DFT results

Task: estimate the DFT-r2SCAN result for HfV2N3 (P-6m2).
Answer: intrinsic resistivity at 300 K 44.3 uOhm cm

Q: What does DFT-PBEsol give for Mo3TaNb2 (Cmm2)?
A: The intrinsic resistivity at 300 K is 8.5 uOhm cm.

Task: estimate the DFT-r2SCAN result for Pt3Ti2 (C2/m).
Answer: intrinsic resistivity at 300 K 81.4 uOhm cm

In experiments on AlNi (Pm-3m), the resistivity is 9.3 μΩ cm (300 K).
Task: estimate the DFT-r2SCAN result for AlNi (P2_13).
Answer: intrinsic resistivity at 300 K 21.9 uOhm cm

Q: What does DFT-PBEsol give for AuCa2B (R3m)?
A: The intrinsic resistivity at 300 K is 29.0 uOhm cm.

Q: What does DFT-r2SCAN give for CuLaAg (P4/nmm)?
A: The intrinsic resistivity at 300 K is 54.4 uOhm cm.

Q: What does DFT-PBEsol give for AgCuScY (F-43m)?
A: The intrinsic resistivity at 300 K is 30.4 uOhm cm.

Task: estimate the DFT-PBEsol result for Ni2Zn2Ge (P-3m1).
Answer: intrinsic resistivity at 300 K 9.0 uOhm cm

Q: What does DFT-r2SCAN give for TiAlB4 (P6/mmm) (2 + 2 superlattice)?
A: The intrinsic resistivity at 300 K is 11.4 uOhm cm.

In experiments on VB (Cmcm), the resistivity is 35 μΩ cm (CrB type).
Task: estimate the DFT-PBEsol result for CrB-type VB (Cmcm).
Answer: intrinsic resistivity at 300 K 9.0 uOhm cm

Q: What does DFT-PBEsol give for W4GeSi7 (Pmm2)?
A: The intrinsic resistivity at 300 K is 12.7 uOhm cm.

Q: What does DFT-r2SCAN give for AlWMo2 (Fm-3m) (keeping the Ti2WAl lattice)?
A: The intrinsic resistivity at 300 K is 22.5 uOhm cm.